## SmPaO4 [P4/mmm]
DFT (r2SCAN) results
remark: 4f moments left out
net magnetic moment μ: 0.00 Bohr magnetons per atom